{"formula": "rhombohedral Mg2Cd2S3Te", "sg": "R3m", "xc": "PBEsol", "min. optical phonon freq. at Γ (imag. as negative) [1/cm]": 30.55}
{"formula": "hexagonal Ca5Bi3O12", "sg": "P-62m", "case": "neutral point defect V_{O} (5-fold site), 40-atom supercell, referenced to the pure elements", "xc": "MACE-MPA-0 (machine-learned potential)", "E_form [eV]": 2.2}
{"formula": "ScTaC2", "sg": "Pmmn", "case": "neutral C vacancy (next to 4 Sc and 2 Ta), 32-atom cell, from the pure elements", "xc": "PBEsol", "E_form [eV]": 0.6}
{"formula": "tetragonal Fe2RhPd", "sg": "P4/mmm", "xc": "HSE12", "mean density of states in a window of roughly ±0.4 eV centred on E_F [states/eV per atom]": 0.357, "maximum local spin moment [μB]": 3.734}
{"formula": "rhombohedral InAl3P4", "sg": "R3m", "case": "neutral point defect V_{P} (site 3 of 4), supercell size: 32 atoms", "xc": "r2SCAN+D3(BJ)-ATM", "remark": "doubtful: the moment doesn't fit the electron count, so bands are partly filled on this k-mesh", "net spin magnetic moment per cell [μB]": 0.778, "maximum local spin moment [μB]": 0.073}
{"formula": "3R-GaSe", "case": "vanadium substitutional on Ga (site 2 of 2), doped with 7.14% vanadium", "xc": "HSE06", "net spin magnetic moment per cell [μB]": 2, "maximum local spin moment [μB]": 1.988}
{"formula": "monoclinic Y2GaSnGe", "sg": "P2_1/m", "xc": "SOGGA", "mean density of states in a window of roughly ±0.4 eV centred on E_F [states/eV per atom]": 0.533}
{"formula": "trigonal CdHg2ZnS4", "sg": "P3m1", "case": "(11-20) face, 6.1 Å slab", "xc": "HSEsol", "calculated band gap [eV]": 2.4}